Simulation summary

clean, distorted cubic TaN(100) surface, surface Ta atom (bonded to 5 N, and to O of the adsorbate; 0.6 Å below the adsorbate-free surface's top heavy atom) beside intact adsorbed H2O2, adsorption density 0.65 nm⁻² / r2SCAN ΔSCF on r2SCAN+rVV10 geometries (remark: its lab check passed, but had no case like this; the thin slab distorts; the surface is metastable, as it has a lower form; the slab is probably too thin, so it may be 0.4 eV off; at best metastable, as a reacted form is lower) / core-level Ta 4f7/2 binding-energy shift (relative to the substrate's own line): -0.14 eV / initial-state part of the Ta 4f7/2 shift (relative to the substrate's own line): -0.28 eV / final-state (screening) part of the Ta 4f7/2 shift (relative to the substrate's own line): 0.14 eV